The reaction O-H* + MoCl5 → O-MoCl4* + HCl at a full inhibitor layer of bis(dimethylamino)dimethylsilane (bound by SiMe2(NMe2)2 + H* → SiC4H12N* + C2H7N; 1.7 per nm²), less one molecule per cell, on non-crystalline HfO2 with 6.7 surface OH groups per square nanometer (10 Pa gas pressure, 1.19 nm² cell) was studied in transition-state theory on rev-vdW-DF2//r²SCAN+rVV10 (remark: not checked against measurements; an unconfirmed saddle; its electronic state is in doubt; one patch of a glass that a learned potential made; with estimated vibrations), where its log10 of the net rate per site in s⁻¹, ignoring competing reactions (250 °C) equals 4.1, its log10 of the net rate per site in s⁻¹, ignoring competing reactions (400 °C) equals 4.1 and its log10 of the net rate per site in s⁻¹, ignoring competing reactions (550 °C) equals 4.0.